[SevenNet-l3i5 (machine-learned potential)] GaIn3AlN5 (Imm2): shear modulus (VRH average) = 62.32 GPa, E_Hill = 163.4 GPa, ν (Hill average) = 0.311, Vickers hardness (empirical model) = 9.410 GPa, aggregate compressional wave velocity VP = 6.124 km/s, shear sound speed (polycrystalline) = 3.206 km/s
[PET-MAD-S 1.6 (machine-learned potential)] MgSnCl6 (P312): shear modulus (VRH average) = 22.75 GPa, E_Hill = 56.86 GPa, elastic stiffness coefficient c11 = 66.45 GPa, elastic stiffness coefficient c12 = 23.06 GPa, elastic stiffness coefficient c13 = 22.62 GPa, elastic stiffness coefficient c33 = 71.71 GPa
[r²SCAN] Ni₇Si (P6̄m2) (remark: doubtful): shear modulus (VRH average) = 86.65 GPa, E_Hill = 230.0 GPa, elastic stiffness coefficient c11 = 366.3 GPa, elastic stiffness coefficient c12 = 157.5 GPa, elastic stiffness coefficient c13 = 144.8 GPa, elastic stiffness coefficient c33 = 369.8 GPa
[PET-OMAD-S (machine-learned potential)] Ru2As3P (Pm): shear modulus (VRH average) = 99.02 GPa, E_Hill = 245.9 GPa, ν (Hill average) = 0.242, aggregate compressional wave velocity VP = 6.065 km/s, shear sound speed (polycrystalline) = 3.539 km/s, θD from elastic constants = 463.5 K
[SevenNet-l3i5 (machine-learned potential)] TiCo₆Ge₅ (Cmmm) (remark: doubtful: it relaxed to a cell whose proportions differ from the given one's by over 8%): shear modulus (VRH average) = 36.55 GPa, E_Hill = 103.2 GPa, ν (Hill average) = 0.411, aggregate compressional wave velocity VP = 5.330 km/s, shear sound speed (polycrystalline) = 2.067 km/s, θD from elastic constants = 301.7 K
[GGA-PBEsol] In₂CF₂ (P3̄m1): shear modulus (VRH average) = 45.68 GPa, E_Hill = 120.8 GPa, elastic stiffness coefficient c11 = 206.4 GPa, elastic stiffness coefficient c12 = 75.12 GPa, elastic stiffness coefficient c13 = 98.54 GPa, elastic stiffness coefficient c33 = 109.7 GPa
[SevenNet-l3i5 (machine-learned potential)] ZrCr₄Co (P4/mmm): shear modulus (VRH average) = 46.42 GPa, E_Hill = 129.4 GPa, elastic stiffness coefficient c11 = 223.2 GPa, elastic stiffness coefficient c12 = 162.7 GPa, elastic stiffness coefficient c13 = 200.7 GPa, elastic stiffness coefficient c33 = 343.0 GPa
[PET-OMAD-S (machine-learned potential)] Zr₆AlSi (P6̄m2): shear modulus (VRH average) = 25.43 GPa, E_Hill = 70.68 GPa, elastic stiffness coefficient c11 = 133.4 GPa, elastic stiffness coefficient c12 = 116.4 GPa, elastic stiffness coefficient c13 = 69.72 GPa, elastic stiffness coefficient c33 = 183.1 GPa
[MACE-MPA-0 (machine-learned potential)] Ag₂PbSe₃ (Cmc2₁): shear modulus (VRH average) = 6.55 GPa, E_Hill = 18.69 GPa, ν (Hill average) = 0.426, aggregate compressional wave velocity VP = 2.873 km/s, shear sound speed (polycrystalline) = 1.031 km/s, θD from elastic constants = 112.7 K
[MACE-MPA-0 (machine-learned potential)] Sr₂ZnO₂I₂ (C2/m): shear modulus (VRH average) = 11.01 GPa, E_Hill = 30.26 GPa, ν (Hill average) = 0.374, aggregate compressional wave velocity VP = 3.328 km/s, shear sound speed (polycrystalline) = 1.494 km/s, θD from elastic constants = 170.9 K
[GGA-PBEsol] MgCdHg₂Se₄ (Pmm2): shear modulus (VRH average) = 14.52 GPa, E_Hill = 39.73 GPa, ν (Hill average) = 0.368, aggregate compressional wave velocity VP = 3.322 km/s, shear sound speed (polycrystalline) = 1.516 km/s, θD from elastic constants = 167.4 K
[MACE-MPA-0 (machine-learned potential)] tantalum digermanide (TaGe₂) (Pnma): shear modulus (VRH average) = 97.49 GPa, E_Hill = 245.7 GPa, ν (Hill average) = 0.260, aggregate compressional wave velocity VP = 5.304 km/s, shear sound speed (polycrystalline) = 3.021 km/s, θD from elastic constants = 389.5 K
[PET-OMat-S (machine-learned potential)] CdIn₄P₄S (R3m): shear modulus (VRH average) = 27.86 GPa, E_Hill = 71.88 GPa, elastic stiffness coefficient c11 = 100.3 GPa, elastic stiffness coefficient c12 = 38.44 GPa, elastic stiffness coefficient c13 = 31.91 GPa, elastic stiffness coefficient c33 = 108.5 GPa
[MACE-MPA-0 (machine-learned potential)] BeLi₂GeSe₄ (Ama2) (remark: doubtful: it relaxed to a cell whose proportions differ from the given one's by over 8%): shear modulus (VRH average) = 8.42 GPa, E_Hill = 21.97 GPa, ν (Hill average) = 0.304, aggregate compressional wave velocity VP = 2.880 km/s, shear sound speed (polycrystalline) = 1.528 km/s, θD from elastic constants = 177.1 K
[SevenNet-l3i5 (machine-learned potential)] HfRhGa (Pnma): shear modulus (VRH average) = 22.11 GPa, E_Hill = 62.70 GPa, ν (Hill average) = 0.418, aggregate compressional wave velocity VP = 3.694 km/s, shear sound speed (polycrystalline) = 1.387 km/s, θD from elastic constants = 182.6 K
[GGA-PBEsol] Ba₄SrCdN₂Bi₂ (Cmmm): shear modulus (VRH average) = 31.29 GPa, E_Hill = 76.01 GPa, ν (Hill average) = 0.215, aggregate compressional wave velocity VP = 3.591 km/s, shear sound speed (polycrystalline) = 2.164 km/s, θD from elastic constants = 230.0 K
[DFT-LDA] Mn₄SiC₂As (P6̄m2) (remark: not the ground state; doubtful): shear modulus (VRH average) = 72.39 GPa, E_Hill = 194.3 GPa, elastic stiffness coefficient c11 = 278.8 GPa, elastic stiffness coefficient c12 = 119.3 GPa, elastic stiffness coefficient c13 = 186.1 GPa, elastic stiffness coefficient c33 = 370.7 GPa
[GGA-PBEsol] Fr₄MgP₂ (R3̄m): shear modulus (VRH average) = 5.59 GPa, E_Hill = 14.62 GPa, elastic stiffness coefficient c11 = 21.57 GPa, elastic stiffness coefficient c12 = 8.49 GPa, elastic stiffness coefficient c13 = 6.32 GPa, elastic stiffness coefficient c33 = 29.36 GPa
[CHGNet 0.3.0 (machine-learned potential)] triple perovskite barium nickel niobate: shear modulus (VRH average) = 52.46 GPa, E_Hill = 137.7 GPa, elastic stiffness coefficient c11 = 195.3 GPa, elastic stiffness coefficient c12 = 86.15 GPa, elastic stiffness coefficient c13 = 83.43 GPa, elastic stiffness coefficient c33 = 205.5 GPa
[MACE-MPA-0 (machine-learned potential)] Y3NiZn2Al3 (P-62m): shear modulus (VRH average) = 42.59 GPa, E_Hill = 105.7 GPa, elastic stiffness coefficient c11 = 112.5 GPa, elastic stiffness coefficient c12 = 35.36 GPa, elastic stiffness coefficient c13 = 51.58 GPa, elastic stiffness coefficient c33 = 111.2 GPa
[SevenNet-l3i5 (machine-learned potential)] ordered Al₄.₅Ga₁.₅N (P3̄m1): shear modulus (VRH average) = 18.22 GPa, E_Hill = 49.67 GPa, elastic stiffness coefficient c11 = 91.45 GPa, elastic stiffness coefficient c12 = 54.66 GPa, elastic stiffness coefficient c13 = 45.02 GPa, elastic stiffness coefficient c33 = 75.88 GPa
[vdW-DF3-opt2] CsPb₂F₅ (I4/mmm): shear modulus (VRH average) = 8.77 GPa, E_Hill = 24.10 GPa, elastic stiffness coefficient c11 = 91.19 GPa, elastic stiffness coefficient c12 = 43.70 GPa, elastic stiffness coefficient c13 = 7.42 GPa
[MACE-MPA-0 (machine-learned potential)] ZrCuAl (Imma): shear modulus (VRH average) = 65.03 GPa, E_Hill = 167.3 GPa, ν (Hill average) = 0.286, aggregate compressional wave velocity VP = 5.932 km/s, shear sound speed (polycrystalline) = 3.245 km/s, θD from elastic constants = 424.9 K
[PET-OMat-S (machine-learned potential)] YNiGe (P6₃/mmc): shear modulus (VRH average) = 43.90 GPa, E_Hill = 114.2 GPa, elastic stiffness coefficient c11 = 185.4 GPa, elastic stiffness coefficient c12 = 85.20 GPa, elastic stiffness coefficient c13 = 76.02 GPa, elastic stiffness coefficient c33 = 89.95 GPa